Simulation summary

At the r2SCAN level, Y2Pd2O5 in P42/m (at T = 300 K) shows a frequency below which heat is carried in 100 nm grains (50%) of 77 cm-1 and a frequency below which heat is carried in 100 nm grains (90%) of 227 cm-1.

According to r2SCAN, CdZnGe2P4 in I-4 (at T = 300 K) has a frequency below which heat is carried in 100 nm grains (50%) of 66 cm-1 and a frequency below which heat is carried in 100 nm grains (90%) of 151 cm-1.